DFT results

- Ba5 O11 Ti3 (Imm2, #44): DFT (r2SCAN) crystal density 6.02 g/cm³, energy relative to the most stable decomposition products 58 meV atom⁻¹, crystal binding energy relative to isolated atoms 6.18 eV atom⁻¹
- ScWC2 (I41/amd): DFT (PBE) crystal density 9.53 g/cm³, energy relative to the most stable decomposition products 32 meV atom⁻¹, crystal binding energy relative to isolated atoms 7.42 eV atom⁻¹, total density of states (TDOS) at E$_{F}$ 0.24 per eV per atom
- PbGa2Br8 (C2/m): rev-vdW-DF2 crystal density 4.29 g/cm³, energy relative to the most stable decomposition products 1 meV atom⁻¹
- Al(OH)3 (R-3c): r2SCAN+rVV10 crystal density 2.54 g/cm³, crystal binding energy relative to isolated atoms 4.60 eV atom⁻¹ [experimental value: Al(OH)3 (P21/c): cohesive energy = 716.42 kcal/mol (enthalpy of atomisation at 298.15 K); Al(OH)3 (bayerite (β), monoclinic, P21/c): density = 2.53 g/cm³]
- Cu3 K3 Sb2 (R-3m, #166): r2SCAN+rVV10 crystal density 4.19 g/cm³, energy relative to the most stable decomposition products 84 meV atom⁻¹, crystal binding energy relative to isolated atoms 2.86 eV atom⁻¹
- Ba1 Mo1 Nb1 O6 Sr1 (P4/nmm, #129): DFT (r2SCAN) crystal density 6.32 g/cm³, crystal binding energy relative to isolated atoms 6.21 eV atom⁻¹, total density of states (TDOS) at E$_{F}$ 0.067 per eV per atom
- LiMgAlF6 (P-31c): DFT (r2SCAN) crystal density 3.25 g/cm³, energy relative to the most stable decomposition products 7 meV atom⁻¹, crystal binding energy relative to isolated atoms 5.07 eV atom⁻¹
- F7 K1 Sc2 (Cmmm, #65): DFT (r2SCAN) crystal density 3.12 g/cm³, energy relative to the most stable decomposition products -25 meV atom⁻¹, crystal binding energy relative to isolated atoms 5.57 eV atom⁻¹
- Be1 Os1 Si1 (I4mm, #107): DFT (r2SCAN) crystal density 11.14 g/cm³, energy relative to the most stable decomposition products -114 meV atom⁻¹, crystal binding energy relative to isolated atoms 6.04 eV atom⁻¹
- Ca1 Cs2 F6 Mn1 (P4/mmm, #123): r2SCAN+U crystal density 4.54 g/cm³
- K3AgAu2Sb2 (C2/m): DFT (r2SCAN) crystal density 5.83 g/cm³, energy relative to the most stable decomposition products -5 meV atom⁻¹, crystal binding energy relative to isolated atoms 2.69 eV atom⁻¹
- B1 Re3 (Cmcm, #63): DFT (r2SCAN) crystal density 19.20 g/cm³, crystal binding energy relative to isolated atoms 7.43 eV atom⁻¹, total density of states (TDOS) at E$_{F}$ 0.54 per eV per atom [experimental value: density = 19.4 g/cm³]
- Cs1 S2 Y1 (R-3m, #166): r2SCAN+rVV10 crystal density 4.14 g/cm³, crystal binding energy relative to isolated atoms 5.00 eV atom⁻¹
- YCuTeS (Pnma): r2SCAN+D4 crystal density 5.35 g/cm³, energy relative to the most stable decomposition products 50 meV atom⁻¹
- Fe2CuBe3 (P63/mmc): DFT (r2SCAN) crystal density 5.91 g/cm³, energy relative to the most stable decomposition products 66 meV atom⁻¹, crystal binding energy relative to isolated atoms 4.21 eV atom⁻¹, total density of states (TDOS) at E$_{F}$ 0.33 per eV per atom
- Al1 Cl7 Pb2 (Pmn2$_{1}$, #31): r2SCAN+rVV10 crystal density 4.02 g/cm³, energy relative to the most stable decomposition products 25 meV atom⁻¹, crystal binding energy relative to isolated atoms 3.51 eV atom⁻¹